Computed values

CrGa2S4 [P-3m1, No. 164], -1.5% (0001) biaxial strain by HSE06 => calculated E_gap 0.0 eV
Ge3S4Te2 [P3m1] by sX-LDA => calculated E_gap 0.0 eV
TiNbVW [F-43m, No. 216], -0.75% (001) biaxial strain by PBEsol+SOC => calculated E_gap 0.0 eV
sodium tungstate [I-42m, No. 121] by HSE12 => calculated E_gap 6.8 eV
Rb2VCl3F [Immm, No. 71] by r2SCAN+D3(BJ) (remark: not the ground state) => calculated E_gap 1.3 eV
In2TeSSe [Cc] by HSE06 => calculated E_gap 2.3 eV
Nb2AuB2 [Cmmm] by HSE06 => calculated E_gap 0.0 eV
MgAu3B [Amm2, No. 38] by TM => calculated E_gap 0.0 eV
SnMo2S5Se [Cm, No. 8], -3% biaxial strain parallel to (001), zero out-of-plane strain by LDA => calculated E_gap 0.0 eV
HfTi2N2 [Immm, No. 71], P = 2.5 GPa by vdW-DF3-opt2 => calculated E_gap 0.0 eV
AgSnGaF6 [P312, No. 149], -2% (11-20) biaxial strain by PBEsol => calculated E_gap 2.5 eV
LiSn2I5 [C2, No. 5], uniaxially strained by +2% along [100] by mBEEF => calculated E_gap 1.6 eV
In2BiSbS2 [Cm, No. 8], uniaxially strained by -1% along [010] by LDA => calculated E_gap 0.7 eV
AlBP2 [P-4m2, No. 115], P = 8 GPa by HSE06 => calculated E_gap 1.2 eV
Nb2WMoC4 [Cm] by HISS+SOC => calculated E_gap 0.0 eV
ordered PbGe0.25Sn0.75 [Amm2, No. 38] by r2SCAN+rVV10 => calculated E_gap 0.0 eV
TaW2S4 [C2/m, No. 12], lattice fixed to that of VW2S4 by WC => calculated E_gap 0.0 eV
NiO2F2 [P-1, No. 2] by HISS => calculated E_gap 2.6 eV
BeZn2CdTe4 [P-42m] by HSE06 => calculated E_gap 2.3 eV
Cd2Zn2STe3 [Pm], on the lattice of Hg2Zn2STe3 by WC => calculated E_gap 0.0 eV
Pb5Se4Te [C2/m], +0.75% uniaxial strain along [001] by PBEsol => calculated E_gap 0.2 eV
coloradoite (mercury telluride), -4.5% (001) biaxial strain by HSE06 => calculated E_gap 0.0 eV [lab value: unstrained HgTe (zincblende, F-43m): band gap = 0.0 eV (298 K, zero-gap, direct)]
Tl2ThSnS4 [P2/m, No. 10] by HSE06 => calculated E_gap 1.4 eV
Ca2NiPd [Fm-3m, No. 225], lattice fixed to that of Ca2PtPd by HSEsol => calculated E_gap 0.0 eV
PbSn4SeTe4 [I4mm], +2% biaxial strain in the (100) plane by HSE06 => calculated E_gap 0.3 eV
ordered AlAs0.25Sb0.75 [R3m, No. 160] by HSEsol+SOC => calculated E_gap 0.8 eV
NOCl [P21/c], at 6 GPa by HSE06+D3(BJ) (remark: doubtful: it relaxed to a cell whose proportions differ from the given one's by over 8%) => calculated E_gap 3.0 eV
Mg2ZnO3 [Cmcm, No. 63] by PBE0 => calculated E_gap 4.5 eV
W2RuAl [I4/mmm] by r2SCAN => calculated E_gap 0.0 eV
Sc2HfAlC [P4/mmm, No. 123] by HSE12s => calculated E_gap 0.0 eV
Fe3Ir4Ga [P4/mmm, No. 123] by HISS => calculated E_gap 0.0 eV
Sc4Se3SCl4 [Fmm2], +2% biaxial strain in the (001) plane, other dimensions held by TASK => calculated E_gap 2.6 eV